Simulation summary

## (101) surface of α-cristobalite SiO2 with 4.9 Q³ silanols/nm², band of the O-H stretch of weakly hydrogen-bonded OH bonded to Si (the highest in wavenumber of 3 such; 2 modes per cell) at the reacting site after the step Hf-O-H* + ZrCl4 → Hf-O-ZrCl3* + HCl (earlier: HfCl4 binds at O-H and loses Cl as HCl, then H2O replaces the grafted group's Cl with OH, releasing HCl (three times)), 1.6 nm² per periodic cell
r²SCAN+rVV10 results
remark: the product may have lower forms
mean length of the stretching bonds: 0.965 Å
Cartesian force constant between the bond's two atoms (along the bond): 48.7 eV/Å²
hydrogen-bond length from H to O: 2.59 Å

## Si(001)-(2×1) surface terminated with hydrogen except at the reaction site, band of the antisymmetric C-H stretch of CH3 bonded to Si (2 modes per cell) at the reacting site after the step SiH3CH3(g) → SiH3* + CH3* (at the two atoms of one dimer (bare Si and bare Ge)), 2.4 nm² per periodic cell
PBEsol results
remark: the product may have lower forms
mean length of the stretching bonds: 1.103 Å

## amorphous Si3N4 with 4.3 NH2 and 4.3 NH per nm², band of the antisymmetric N-H stretch of weakly hydrogen-bonded NH2 bonded to Si (one mode per cell) at the reacting site after the step N-H* + HfCl4 → N-HfCl3* + HCl, 1.2 nm² cell
PBEsol results
remark: one small patch, and a learned potential made the glass; the product may have lower forms
mean length of the stretching bonds: 1.023 Å

## bare Ir(111) surface, band of the Hf-Cl stretch of Cl bonded to Hf and Ir (one mode per cell) at the reacting site after the step HfCl4 → HfCl3* + Cl*, 1.0 nm² per periodic cell
rev-vdW-DF2 results
remark: the product may have lower forms
mean length of the stretching bonds: 2.412 Å